DFT results

AgAsCl₄ in P1̄ by PBE+D3(BJ) → atomic volume 24.1 Å^3/atom
Ru₇Co in P4/mmm by MACE-MPA-0 (machine-learned potential) → lowest zone-center optical phonon frequency (negative if imaginary) 115.5 cm-1